Computed values

| Crystal | Space group | System | Functional | Remark | Result |
|---|---|---|---|---|---|
| MnFePtNi3(110) | No. 99 | 3.7-Å-thick slab | HSEsol | - | electronic density of states near the Fermi level (within about 0.2 eV) 0.249 states/eV per atom; spin polarization around the Fermi energy -9.12 %; highest spin magnetic moment among all atomic sites 4.201 μB |
| ordered GeS0.5Te0.5(110) | No. 11 | 9.9-Å-thick slab | HSEsol+SOC | - | CBM depth below vacuum 4.23 eV |
| Mg2NF(001) | No. 141 | 10.0-Å-thick slab | DFT-PBEsol | - | surface energy γ 0.93 J/m² |
| WRh2(001) | No. 141 | 5.7-Å-thick slab | DFT-r2SCAN | - | mean nearest-neighbor separation 2.680 Å; vertical distance between the film's topmost and bottommost nuclei 3.772 Å; shortest interatomic distance 2.670 Å |
| rock-salt ZrC | - | Ca substituting for Zr, 1/16 substitution | r2SCAN+D3(BJ)-ATM | - | electronic density of states near the Fermi level (within about 0.4 eV) 0.235 states/eV per atom |
| Ag7Al(100) | No. 139 | 6.1-Å-thick slab | DFT (LDA) | - | electronic density of states near the Fermi level (within about 0.2 eV) 0.314 states/eV per atom |
| La2Pt4Al3Sn | P-4m2 | - | SevenNet-0 (machine-learned potential) | - | formation enthalpy -1.06 eV per atom |
| Y4SnN2S | P-6m2 | neutral N vacancy, 32-atom cell | DFT-PBEsol | - | electronic density of states near the Fermi level (within about 0.4 eV) 0.388 states/eV per atom |
| GaAl6P3As4 | No. 2 | neutral Ga on the Al site (next to 1 As and 5 P), supercell size: 28 atoms | OFR2 | - | electronic density of states near the Fermi level (within about 0.4 eV) 0.376 states/eV per atom |
| K3NbSe2Te2(110) | No. 42 | 20.2-Å-thick slab | DFT-r2SCAN | - | CBM depth below vacuum 3.77 eV |
| Fe3Pt | No. 223 | Co substituting for Fe, 1/24 substitution | DFT-r2SCAN | - | electronic density of states near the Fermi level (within about 0.4 eV) 0.517 states/eV per atom; spin polarization around the Fermi energy -48.73 %; cell spin magnetic moment 72.96 μB; highest spin magnetic moment among all atomic sites 3.129 μB |
| Mg2CdZnO4 | No. 6 | - | DFT-HSE06 | - | calculated largest spacing between adjacent energy levels near the Fermi level 2.765 eV; calculated HOMO-LUMO energy gap ΔEHL 2.765 eV |
| LiZnPO4(100) | No. 82 | 11.8-Å-thick slab | DFT-HSE06 | - | CBM depth below vacuum 3.18 eV |
| Cs2AgBiCl6 | I4/m | (100) surface, 11.3 Å film | DFT-HSE06 | - | CBM depth below vacuum 3.85 eV |
| MgZrN2(110) | No. 141 | 7.9-Å-thick slab | PET-OMAD-S (machine-learned potential) | - | surface energy γ 2.70 J/m² |
| NaBeSb(11-20) | No. 194 | 4.1-Å-thick slab | DFT-HSE06 | - | calculated band gap Eg 2.21 eV |
| ErTiGe(001) | No. 129 | 7.6-Å-thick slab | DFT-PBEsol | - | magnetization M 0.95 μ_B/atom |
| PbZnSe2 | No. 186 | Ga substituting for Pb, 1/8 substitution | rev-vdW-DF2 | - | calculated HOMO-LUMO energy gap ΔEHL 0.000 eV |
| Sc2GeSe4 | No. 160 | neutral Ge on the Se site (site 2 of 4), vs. pure elements, 28 atoms/cell | rVV10 | - | E_form 3.71 eV |
| Ca2RhAl3 | No. 166 | Sr substituting for Ca, 1/8 substitution | DFT-HSE06 | doubtful: it includes the strain energy of another functional's geometry | ΔE_sub 0.56 eV |
| Ca2RhIr3Sn4 | C222 | As substituting for Sn (site 2 of 3), 1 in 12 | DFT (LDA) | - | electronic density of states near the Fermi level (within about 0.4 eV) 0.507 states/eV per atom |
| ordered Ta0.5Nb2.5S4 | No. 6 | - | DFT-r2SCAN | - | average nearest-neighbor distance around Nb (CN = 8) 2.620 Å; average nearest-neighbor distance around Ta (CN = 8) 2.612 Å |
| CaAg3Ga3 | P21/m | (010) surface, 4.4 Å film | DFT-r2SCAN | - | work function 3.95 eV |
| Ca4Ir4Ga2SiGe | No. 107 | - | r2SCAN+SOC | - | electronic density of states near the Fermi level (within about 0.4 eV) 0.406 states/eV per atom |